Relaxed structures from a DFT study of an S vacancy near the interface of amorphous HfO2 on monolayer MoS2

They can include metastable forms and reference structures, such as a clean host or a free molecule. Learned potentials proposed many of the starting structures, and made any amorphous part.

A periodic cell (H8Hf46Mo16O96S31, charge -4), relaxed in r2SCAN+rVV10:
197
Lattice="12.6898 0 0 0 10.9897 0 0 0 19.6023" pbc="T T T"
S 7.646 1.435 1.351
S 4.411 1.479 1.434
S 6.031 4.254 1.408
S 2.839 9.7 1.435
S 1.237 1.475 1.498
S 2.867 4.175 1.524
S 12.392 4.216 1.523
S 1.278 6.955 1.488
S 4.42 6.965 1.489
S 7.618 6.987 1.464
S 10.816 6.974 1.477
S 5.997 9.789 1.503
S 9.21 9.767 1.501
S 12.384 9.75 1.487
S 10.794 1.516 1.57
S 9.193 4.214 1.555
Mo 2.833 0.528 2.952
Mo 6.066 0.724 2.973
Mo 7.495 3.212 3.002
Mo 4.571 3.271 2.989
Mo 2.873 6.028 3.046
Mo 6.041 6.054 3.017
Mo 9.22 6.111 3.043
Mo 1.288 8.794 3.029
Mo 4.397 8.804 3.018
Mo 7.593 8.823 3.011
Mo 10.809 8.809 3.027
Mo 9.154 0.6 3.063
Mo 12.383 0.561 3.086
Mo 1.272 3.275 3.087
Mo 10.814 3.348 3.108
Mo 12.391 6.059 3.061
S 9.174 9.707 4.541
S 5.973 9.838 4.527
S 1.351 1.436 4.602
S 2.969 4.136 4.584
S 6.023 4.207 4.636
S 9.113 4.227 4.571
S 12.409 4.254 4.648
S 1.314 6.964 4.607
S 4.462 6.969 4.571
S 7.595 7.004 4.574
S 10.794 6.993 4.6
S 12.402 9.689 4.581
S 2.887 9.766 4.587
S 7.535 1.493 4.697
S 10.742 1.489 4.666
H 8.962 10.133 6.612
H 11.518 7.436 6.677
H 8.939 3.363 7.1
H 6.324 5.476 7.231
O 2.53 2.054 7.284
O 11.942 10.699 7.33
Hf 10.705 1.196 7.437
O 12.041 2.584 7.435
O 12.206 7.51 7.364
O 9.185 10.705 7.366
O 1.591 4.745 7.64
O 6.694 6.299 7.577
O 3.662 6.587 7.664
O 5.334 3.833 7.827
O 4.314 9.766 7.848
O 8.915 2.836 7.923
O 1.916 9.754 8.004
Hf 3.601 4.69 8.245
Hf 3.112 0.496 8.317
O 5.177 1.063 8.281
Hf 1.049 2.838 8.359
O 11.027 4.981 8.366
Hf 12.667 9.278 8.399
Hf 0.108 5.815 8.55
O 7.569 8.941 8.504
Hf 6.61 2.567 8.64
Hf 3.264 8.193 8.645
Hf 5.992 10.186 8.842
O 1.317 7.474 9.099
O 7.506 0.64 9.249
O 1.071 1.093 9.318
Hf 7.206 7.005 9.267
O 10.415 0.742 9.393
O 9.122 6.412 9.429
O 10.729 8.835 9.435
Hf 9.117 10.045 9.38
O 2.995 3.191 9.613
O 7.478 4.399 9.583
Hf 9.611 4.377 9.595
O 5.307 8.054 9.591
O 0.605 4.243 9.928
O 3.712 5.539 10.159
O 3.193 0.164 10.333
O 12.191 6.529 10.443
O 0.462 9.68 10.372
O 5.975 2.508 10.525
O 11.126 3.181 10.587
O 3.072 8.28 10.78
O 5.81 10.54 10.786
Hf 10.223 7.337 10.944
O 8.454 8.511 10.866
O 8.564 2.623 11.004
O 6.513 6.202 11.121
Hf 1.189 0.498 11.198
Hf 0.886 7.908 11.185
Hf 10.317 1.539 11.285
Hf 4.631 6.946 11.301
O 8.885 10.903 11.314
Hf 7.117 1.035 11.432
Hf 2.941 4.003 11.442
O 10.26 5.322 11.386
Hf 6.86 4.131 11.566
Hf 12.202 4.665 11.63
Hf 4.057 10.166 11.866
O 1.511 5.448 11.974
O 1.807 2.284 12.103
O 11.656 8.237 12.138
O 12.057 0.744 12.175
O 4.89 4.221 12.279
O 5.256 8.582 12.493
O 2.099 10.232 12.506
Hf 8.272 9.269 12.772
O 8.22 4.641 13.041
O 9.303 7.369 13.002
O 1.531 7.881 13.047
O 4.582 0.583 13.075
O 6.88 2.402 13.055
O 3.767 6.533 13.133
O 7.162 10.858 13.205
O 9.822 1.677 13.284
O 12.334 3.579 13.366
O 9.973 9.812 13.516
O 2.79 4.026 13.686
O 12.216 6.15 13.671
Hf 1.804 6.071 14.005
Hf 11.198 0.349 14.124
Hf 1.34 2.59 14.146
Hf 11.075 7.928 14.082
O 6.045 5.931 14.166
Hf 8.546 2.976 14.322
Hf 5.046 7.725 14.343
Hf 8.079 6.26 14.397
O 7.207 8.285 14.395
Hf 1.631 9.443 14.402
Hf 5.939 0.862 14.495
Hf 4.657 4.458 14.451
O 12.279 9.582 14.534
O 1.729 0.533 14.663
O 3.583 9.086 14.852
O 4.797 2.482 15.116
O 10.022 6.146 15.145
Hf 11.589 4.769 15.186
O 12.459 1.754 15.327
O 0.96 4.564 15.335
O 10.216 3.253 15.45
O 1.365 7.529 15.393
O 7.827 4.511 15.506
O 3.466 5.842 15.466
O 7.548 1.759 15.593
O 5.727 10.271 15.701
O 10.218 0.514 15.791
O 9.967 8.675 15.865
O 2.266 2.592 16.101
O 5.266 7.76 16.343
O 12.009 6.534 16.437
O 7.887 6.895 16.466
O 5.316 4.499 16.555
O 1.662 9.67 16.644
Hf 1.3 0.713 16.713
Hf 7.11 8.845 16.652
Hf 3.943 9.515 16.874
Hf 11.24 2.069 17.037
Hf 4.241 2.469 17.092
Hf 10.193 7.096 17.136
O 8.122 10.504 17.076
O 11.849 4.073 17.151
O 3.362 0.525 17.263
Hf 1.242 3.984 17.311
Hf 7.245 5.036 17.348
Hf 0.847 7.729 17.276
O 12.103 0.103 17.368
Hf 10.282 10.174 17.36
Hf 3.841 6 17.457
Hf 7.738 1.483 17.62
O 1.649 5.926 17.827
O 3.078 7.911 17.771
O 5.791 1.613 17.89
O 11.613 8.468 17.919
O 0.548 2.199 17.982
O 3.268 4.018 18.007
O 7.929 3.389 18.059
O 5.687 9.329 18.141
O 9.789 1.2 18.173
O 9.176 5.653 18.235
O 8.939 8.506 18.229
O 5.714 6.059 18.462
H 9.493 5.005 18.884
H 5.84 9.722 19.027
H 8.817 8.401 19.184
H 5.817 6.512 19.312

A periodic cell (H8Hf46Mo16O96S31, charge -4), relaxed in r2SCAN+rVV10:
197
Lattice="12.6898 0 0 0 10.9897 0 0 0 19.6023" pbc="T T T"
S 7.579 1.431 1.259
S 4.386 1.449 1.412
S 2.82 9.682 1.443
S 1.212 1.444 1.479
S 2.863 4.16 1.522
S 6.035 4.188 1.481
S 9.218 4.206 1.509
S 12.362 4.179 1.524
S 1.258 6.922 1.498
S 4.39 6.946 1.49
S 10.787 6.93 1.467
S 7.597 6.982 1.471
S 12.377 9.705 1.496
S 5.979 9.774 1.507
S 9.216 9.788 1.524
S 10.776 1.454 1.575
Mo 2.816 0.541 2.941
Mo 6.058 0.747 2.952
Mo 7.628 3.14 3.008
Mo 4.503 3.185 3.015
Mo 6.008 6.067 3.025
Mo 9.178 6.082 3.041
Mo 10.823 8.743 3.033
Mo 1.273 8.766 3.037
Mo 4.378 8.788 3.024
Mo 7.578 8.823 3.01
Mo 12.394 0.504 3.085
Mo 9.013 0.704 3.053
Mo 1.266 3.249 3.076
Mo 10.781 3.298 3.107
Mo 2.856 6.003 3.056
Mo 12.361 6.026 3.063
S 9.175 9.747 4.512
S 5.96 9.841 4.513
S 1.335 1.423 4.605
S 2.938 4.102 4.604
S 6.057 4.148 4.564
S 9.137 4.221 4.608
S 12.383 4.208 4.636
S 1.288 6.928 4.614
S 10.759 6.946 4.615
S 4.436 6.955 4.591
S 7.575 7.006 4.573
S 12.393 9.653 4.591
S 2.868 9.766 4.578
S 10.729 1.431 4.673
S 7.443 1.516 4.76
H 8.976 10.145 6.59
H 11.492 7.435 6.702
H 8.939 3.376 7.099
O 2.522 2.057 7.281
H 6.308 5.45 7.307
O 11.955 10.709 7.33
Hf 10.711 1.2 7.418
O 12.199 7.517 7.367
O 9.192 10.704 7.358
O 12.036 2.599 7.452
O 1.591 4.752 7.639
O 6.686 6.299 7.579
O 3.656 6.599 7.662
O 5.333 3.854 7.813
O 4.313 9.774 7.845
O 8.915 2.848 7.922
O 1.916 9.758 8.006
Hf 3.598 4.703 8.249
Hf 3.107 0.502 8.317
O 5.17 1.075 8.28
Hf 1.048 2.845 8.363
O 11.027 4.993 8.367
Hf 12.665 9.284 8.402
Hf 0.107 5.823 8.549
O 7.562 8.952 8.499
Hf 6.608 2.575 8.627
Hf 3.263 8.202 8.65
Hf 5.989 10.199 8.841
O 1.316 7.481 9.099
O 7.503 0.653 9.239
O 1.074 1.1 9.319
Hf 7.203 7.019 9.267
O 10.412 0.751 9.383
O 9.118 6.421 9.426
O 10.726 8.845 9.432
Hf 9.116 10.057 9.37
O 2.998 3.201 9.611
O 7.473 4.41 9.576
Hf 9.607 4.385 9.59
O 5.302 8.064 9.595
O 0.613 4.254 9.934
O 3.703 5.556 10.157
O 3.193 0.172 10.333
O 12.185 6.538 10.439
O 0.463 9.686 10.375
O 5.974 2.519 10.516
O 11.125 3.193 10.583
O 3.069 8.287 10.786
O 5.811 10.552 10.785
Hf 10.217 7.348 10.941
O 8.45 8.523 10.86
O 8.563 2.636 10.996
O 6.512 6.214 11.119
Hf 1.187 0.505 11.2
Hf 0.883 7.91 11.187
Hf 10.314 1.549 11.275
Hf 4.63 6.954 11.308
O 8.88 10.916 11.307
Hf 7.115 1.05 11.428
Hf 2.927 4.02 11.438
O 10.253 5.333 11.384
Hf 6.855 4.142 11.56
Hf 12.194 4.677 11.628
Hf 4.058 10.177 11.866
O 1.503 5.475 11.971
O 1.802 2.297 12.1
O 11.651 8.246 12.135
O 12.053 0.756 12.17
O 4.882 4.244 12.27
O 5.258 8.594 12.492
O 2.101 10.248 12.509
Hf 8.266 9.284 12.766
O 6.876 2.416 13.05
O 8.21 4.654 13.04
O 9.297 7.383 12.999
O 1.525 7.899 13.05
O 4.583 0.593 13.075
O 3.764 6.551 13.143
O 7.162 10.875 13.204
O 9.816 1.692 13.276
O 12.329 3.595 13.364
O 9.967 9.826 13.511
O 2.78 4.045 13.678
O 12.21 6.167 13.673
Hf 1.796 6.088 14.007
Hf 11.19 0.366 14.119
Hf 1.333 2.606 14.142
Hf 11.067 7.945 14.079
O 6.04 5.95 14.169
Hf 8.539 2.986 14.324
Hf 5.048 7.747 14.346
Hf 4.648 4.481 14.445
Hf 8.075 6.275 14.395
O 7.206 8.301 14.396
Hf 1.624 9.46 14.402
Hf 5.939 0.878 14.496
O 12.273 9.6 14.529
O 1.724 0.549 14.661
O 3.576 9.098 14.854
O 4.792 2.502 15.103
O 10.017 6.167 15.146
Hf 11.58 4.788 15.187
O 12.453 1.769 15.324
O 0.952 4.582 15.332
O 10.212 3.27 15.446
O 1.356 7.546 15.395
O 7.824 4.528 15.504
O 3.451 5.85 15.471
O 7.542 1.775 15.599
O 5.721 10.278 15.694
O 10.212 0.53 15.786
O 9.963 8.694 15.865
O 2.261 2.612 16.095
O 12.003 6.547 16.445
O 5.26 7.768 16.35
O 5.308 4.516 16.548
O 7.882 6.915 16.47
O 1.655 9.687 16.644
Hf 1.294 0.731 16.709
Hf 7.106 8.865 16.653
Hf 3.935 9.533 16.873
Hf 11.234 2.088 17.034
Hf 4.232 2.493 17.077
O 11.843 4.088 17.15
Hf 10.188 7.119 17.142
O 8.113 10.525 17.081
O 3.354 0.542 17.256
Hf 1.236 4.003 17.306
Hf 7.24 5.054 17.344
Hf 0.84 7.747 17.276
O 12.097 0.123 17.368
Hf 10.275 10.195 17.356
Hf 3.835 6.017 17.457
Hf 7.724 1.498 17.645
O 1.645 5.943 17.832
O 3.072 7.93 17.774
O 5.771 1.628 17.877
O 11.612 8.489 17.92
O 0.548 2.218 17.979
O 3.262 4.034 18.008
O 7.915 3.407 18.061
O 5.68 9.349 18.14
O 9.784 1.223 18.167
O 9.173 5.662 18.223
O 8.942 8.529 18.235
O 5.705 6.044 18.48
H 9.503 5.018 18.869
H 5.833 9.744 19.024
H 8.847 8.503 19.201
H 5.822 6.498 19.326

A periodic cell (H8Hf46Mo16O96S31, charge -3, net moment 1 μB), relaxed in r2SCAN+rVV10:
197
Lattice="12.6898 0 0 0 10.9897 0 0 0 19.6023" pbc="T T T"
S 4.426 1.479 1.44
S 7.675 1.497 1.427
S 1.249 1.483 1.497
S 2.846 4.206 1.514
S 6.048 4.209 1.476
S 9.255 4.237 1.523
S 12.394 4.224 1.53
S 1.284 6.965 1.499
S 4.426 6.968 1.51
S 7.617 6.986 1.481
S 10.814 6.978 1.493
S 2.859 9.703 1.451
S 6.011 9.786 1.513
S 9.217 9.77 1.506
S 12.398 9.754 1.493
S 10.818 1.513 1.565
Mo 2.845 0.552 2.958
Mo 6.083 0.711 2.969
Mo 4.461 3.26 3.007
Mo 7.654 3.294 3.029
Mo 6.034 6.044 3.038
Mo 1.293 8.803 3.037
Mo 4.419 8.811 3.038
Mo 7.6 8.829 3.023
Mo 10.815 8.819 3.029
Mo 9.195 0.602 3.071
Mo 12.396 0.571 3.089
Mo 1.281 3.294 3.091
Mo 10.811 3.348 3.113
Mo 2.872 6.037 3.064
Mo 9.211 6.084 3.051
Mo 12.396 6.067 3.068
S 5.989 9.85 4.549
S 1.366 1.453 4.611
S 7.557 1.531 4.649
S 2.934 4.153 4.628
S 6.029 4.166 4.588
S 9.186 4.26 4.625
S 12.412 4.257 4.649
S 1.311 6.975 4.62
S 4.466 6.972 4.593
S 7.597 7.002 4.587
S 10.79 6.999 4.595
S 9.19 9.708 4.551
S 12.408 9.699 4.585
S 2.894 9.78 4.591
S 10.771 1.488 4.673
H 8.974 10.126 6.629
H 11.451 7.434 6.739
H 8.957 3.371 7.119
O 2.523 2.05 7.275
H 6.303 5.428 7.334
O 11.927 10.684 7.316
O 12.046 2.581 7.417
O 12.189 7.506 7.367
O 9.168 10.729 7.364
Hf 10.71 1.193 7.468
O 1.586 4.744 7.636
O 6.697 6.282 7.572
O 3.654 6.588 7.653
O 5.335 3.844 7.812
O 4.311 9.765 7.839
O 8.92 2.822 7.925
O 1.911 9.752 7.992
Hf 3.595 4.691 8.246
Hf 3.106 0.493 8.312
O 5.175 1.063 8.269
Hf 1.047 2.835 8.358
O 11.02 4.976 8.363
Hf 12.663 9.275 8.402
O 7.566 8.943 8.493
Hf 6.603 2.566 8.641
Hf 0.103 5.809 8.555
Hf 3.259 8.192 8.64
Hf 5.987 10.185 8.839
O 1.31 7.476 9.089
O 7.502 0.643 9.248
O 1.06 1.087 9.311
Hf 7.203 7.009 9.264
O 10.427 0.729 9.406
O 9.117 6.409 9.43
O 10.72 8.832 9.429
Hf 9.111 10.043 9.385
O 2.991 3.186 9.605
O 7.475 4.391 9.575
Hf 9.608 4.376 9.601
O 5.302 8.054 9.585
O 0.601 4.241 9.925
O 3.704 5.537 10.153
O 3.185 0.16 10.325
O 12.189 6.527 10.443
O 0.455 9.678 10.369
O 5.965 2.508 10.52
O 11.124 3.177 10.587
O 3.067 8.276 10.776
O 5.803 10.542 10.781
Hf 10.218 7.335 10.941
O 8.449 8.513 10.86
O 8.562 2.624 11.005
O 6.508 6.201 11.112
Hf 1.182 0.496 11.195
Hf 0.883 7.906 11.182
Hf 10.316 1.539 11.294
Hf 4.625 6.942 11.299
O 8.882 10.904 11.313
Hf 7.112 1.036 11.426
Hf 2.935 3.997 11.438
O 10.258 5.321 11.386
Hf 6.851 4.132 11.559
Hf 12.2 4.661 11.633
Hf 4.05 10.161 11.857
O 1.509 5.442 11.97
O 1.801 2.282 12.098
O 11.651 8.238 12.135
O 12.054 0.74 12.181
O 4.884 4.228 12.272
O 5.251 8.58 12.487
O 2.091 10.228 12.5
Hf 8.269 9.271 12.767
O 6.87 2.406 13.045
O 8.214 4.647 13.031
O 9.297 7.37 12.996
O 1.525 7.876 13.044
O 4.566 0.582 13.066
O 3.764 6.533 13.135
O 7.154 10.858 13.195
O 9.82 1.673 13.287
O 12.327 3.571 13.366
O 9.969 9.811 13.516
O 2.789 4.019 13.682
O 12.212 6.143 13.663
Hf 1.801 6.065 14.001
Hf 11.196 0.343 14.129
Hf 1.337 2.584 14.142
Hf 11.072 7.925 14.074
O 6.041 5.931 14.167
Hf 8.548 2.985 14.297
Hf 5.043 7.725 14.337
Hf 4.654 4.454 14.446
Hf 8.075 6.262 14.392
O 7.204 8.288 14.393
Hf 1.626 9.439 14.396
Hf 5.924 0.86 14.477
O 12.274 9.576 14.539
O 1.725 0.527 14.662
O 3.579 9.083 14.848
O 4.796 2.48 15.117
O 10.019 6.147 15.137
Hf 11.585 4.765 15.18
O 12.457 1.748 15.33
O 0.956 4.556 15.329
O 10.209 3.251 15.45
O 1.369 7.524 15.389
O 7.825 4.509 15.499
O 3.459 5.827 15.467
O 7.547 1.76 15.561
O 5.725 10.273 15.693
O 10.209 0.513 15.796
O 9.957 8.68 15.867
O 2.269 2.585 16.099
O 5.263 7.76 16.343
O 12.008 6.532 16.426
O 7.88 6.896 16.465
O 5.314 4.494 16.558
Hf 7.108 8.848 16.633
O 1.662 9.665 16.644
Hf 1.299 0.708 16.712
Hf 3.936 9.506 16.866
Hf 11.239 2.068 17.035
Hf 4.245 2.458 17.091
Hf 10.193 7.096 17.123
O 8.113 10.501 17.103
O 11.847 4.07 17.151
O 3.363 0.519 17.27
Hf 1.242 3.977 17.302
Hf 7.238 5.037 17.337
Hf 0.847 7.722 17.267
O 12.099 0.101 17.376
Hf 10.28 10.171 17.361
Hf 3.835 5.989 17.452
Hf 7.749 1.5 17.558
O 1.647 5.918 17.831
O 3.076 7.903 17.774
O 5.807 1.601 17.887
O 11.616 8.46 17.921
O 0.549 2.196 17.985
O 3.268 4.004 18.013
O 7.919 3.397 18.073
O 5.684 9.311 18.141
O 9.78 1.21 18.176
O 9.18 5.65 18.222
O 8.948 8.498 18.235
O 5.702 6.035 18.48
H 9.526 4.951 18.794
H 5.858 9.817 18.954
H 8.823 8.365 19.184
H 5.826 6.572 19.274

A periodic cell (H8Hf46Mo16O96S31, charge -2), relaxed in r2SCAN+rVV10:
197
Lattice="12.6898 0 0 0 10.9897 0 0 0 19.6023" pbc="T T T"
S 4.511 1.433 1.439
S 7.726 1.441 1.428
S 1.333 1.444 1.501
S 10.889 1.46 1.547
S 6.047 4.146 1.514
S 2.926 4.194 1.527
S 9.29 4.181 1.513
S 12.445 4.204 1.516
S 7.669 6.913 1.495
S 10.873 6.933 1.497
S 1.367 6.953 1.526
S 2.951 9.736 1.514
S 6.107 9.668 1.494
S 9.297 9.705 1.503
S 12.487 9.712 1.508
S 4.49 6.948 1.553
Mo 6.138 0.554 2.932
Mo 2.934 0.662 3.034
Mo 7.687 3.238 3.027
Mo 7.683 8.758 3.035
Mo 10.891 8.774 3.036
Mo 9.266 0.544 3.051
Mo 12.465 0.534 3.094
Mo 4.408 3.166 3.052
Mo 1.332 3.282 3.079
Mo 10.865 3.296 3.095
Mo 2.934 6.01 3.099
Mo 6.085 5.996 3.063
Mo 9.264 6.021 3.052
Mo 12.461 6.036 3.071
Mo 1.374 8.793 3.065
Mo 4.535 8.798 3.074
S 7.602 1.442 4.598
S 10.828 1.443 4.65
S 1.386 1.478 4.645
S 6.044 4.089 4.579
S 9.235 4.193 4.615
S 12.45 4.221 4.639
S 4.534 6.947 4.629
S 7.671 6.934 4.607
S 10.845 6.947 4.593
S 1.366 6.954 4.642
S 9.274 9.664 4.555
S 12.478 9.669 4.604
S 2.979 9.802 4.601
S 6.101 9.78 4.587
S 2.939 4.115 4.67
H 8.976 10.123 6.642
H 11.386 7.437 6.801
H 8.962 3.388 7.126
O 2.501 2.053 7.269
O 11.902 10.678 7.298
O 12.036 2.583 7.395
H 6.277 5.427 7.371
O 12.167 7.511 7.369
O 9.143 10.753 7.357
Hf 10.699 1.196 7.492
O 1.571 4.753 7.632
O 6.681 6.289 7.563
O 3.633 6.599 7.644
O 5.315 3.859 7.802
O 4.295 9.774 7.834
O 8.91 2.82 7.916
O 1.894 9.762 7.982
Hf 3.089 0.501 8.314
O 5.159 1.073 8.26
Hf 3.577 4.705 8.256
Hf 1.028 2.844 8.359
O 11.005 4.982 8.357
Hf 12.648 9.284 8.404
O 7.551 8.954 8.486
Hf 6.582 2.577 8.642
Hf 0.087 5.816 8.561
Hf 3.244 8.201 8.64
Hf 5.97 10.195 8.838
O 1.292 7.489 9.084
O 7.486 0.657 9.245
O 1.035 1.094 9.306
Hf 7.186 7.02 9.261
O 10.425 0.728 9.414
O 9.1 6.418 9.426
O 10.7 8.84 9.421
Hf 9.092 10.05 9.388
O 2.971 3.193 9.602
O 7.458 4.399 9.566
Hf 9.591 4.386 9.604
O 5.284 8.064 9.582
O 0.583 4.249 9.923
O 3.685 5.548 10.153
O 3.163 0.169 10.323
O 12.173 6.535 10.445
O 0.435 9.689 10.367
O 5.943 2.522 10.516
O 11.109 3.184 10.584
O 3.05 8.283 10.776
O 5.782 10.554 10.777
Hf 10.2 7.343 10.939
O 8.431 8.524 10.854
O 8.547 2.637 11.002
O 6.492 6.212 11.106
Hf 1.16 0.506 11.194
Hf 0.866 7.917 11.181
Hf 10.3 1.55 11.3
Hf 4.609 6.951 11.303
O 8.866 10.915 11.309
Hf 7.095 1.048 11.42
Hf 2.918 4.002 11.44
O 10.24 5.328 11.383
Hf 6.832 4.145 11.554
Hf 12.183 4.669 11.636
Hf 4.029 10.17 11.854
O 1.494 5.446 11.97
O 1.78 2.292 12.096
O 11.631 8.25 12.132
O 12.036 0.748 12.188
O 4.868 4.247 12.272
O 5.236 8.59 12.487
O 2.07 10.235 12.496
Hf 8.251 9.285 12.761
O 6.852 2.421 13.037
O 8.192 4.664 13.028
O 9.276 7.382 12.992
O 1.503 7.883 13.043
O 4.539 0.601 13.055
O 3.748 6.547 13.143
O 7.134 10.871 13.183
O 9.801 1.685 13.289
O 12.306 3.578 13.368
O 9.948 9.823 13.516
O 2.773 4.026 13.681
O 12.191 6.151 13.66
Hf 1.783 6.072 13.999
Hf 11.174 0.353 14.132
Hf 1.319 2.592 14.141
Hf 11.052 7.935 14.067
O 6.021 5.949 14.179
Hf 8.531 3.004 14.287
Hf 5.03 7.746 14.338
Hf 4.636 4.469 14.446
Hf 8.056 6.275 14.391
O 7.19 8.305 14.394
Hf 1.601 9.448 14.39
Hf 5.9 0.876 14.458
O 12.251 9.585 14.543
O 1.707 0.535 14.663
O 3.553 9.087 14.84
O 4.781 2.495 15.119
O 9.999 6.162 15.136
Hf 11.566 4.775 15.179
O 12.44 1.754 15.335
O 0.936 4.562 15.327
O 1.35 7.531 15.387
O 7.527 1.777 15.545
O 10.188 3.263 15.453
O 7.808 4.521 15.501
O 3.435 5.83 15.474
O 5.706 10.28 15.658
O 10.183 0.525 15.801
O 9.931 8.699 15.87
O 2.256 2.591 16.101
O 11.988 6.54 16.426
O 5.246 7.783 16.358
O 7.857 6.914 16.466
O 5.292 4.504 16.57
Hf 7.086 8.872 16.608
O 1.638 9.673 16.643
Hf 1.279 0.715 16.712
Hf 3.902 9.511 16.851
Hf 11.223 2.08 17.035
Hf 4.231 2.46 17.089
Hf 10.171 7.108 17.117
O 8.081 10.518 17.129
O 11.83 4.079 17.154
O 3.344 0.526 17.273
Hf 1.224 3.983 17.298
Hf 7.211 5.057 17.333
Hf 0.824 7.729 17.261
O 12.076 0.113 17.387
Hf 10.258 10.181 17.36
Hf 7.742 1.532 17.529
Hf 3.81 5.992 17.452
O 1.626 5.922 17.841
O 3.058 7.911 17.781
O 5.796 1.578 17.886
O 11.598 8.469 17.925
O 0.537 2.205 17.994
O 3.249 4.002 18.024
O 7.866 3.42 18.102
O 5.651 9.399 18.126
O 9.756 1.241 18.18
O 9.165 5.656 18.218
O 8.932 8.506 18.235
O 5.676 6.05 18.492
H 9.522 4.927 18.742
H 5.845 10.177 18.668
H 5.81 6.649 19.238
H 8.804 8.375 19.183
